unpassivated Si(111) surface in the 2×2 adatom–rest-atom structure, B atom (in BCl2; bonded to 2 Cl, and to Si of the surface) of reacted BCl3 (split into BCl2 (on Si) and Cl (on Si)), coverage 0.65 per nm² by r²SCAN+rVV10 (remark: the real surface's full reconstruction is left out; other products may be lower) => shortest B–Cl bond 1.75 Å, longest B–Cl bond 1.76 Å, B–Si(surf) bond length 2.01 Å, vertical distance above the highest heavy atom of the adsorbate-free surface 0.8 Å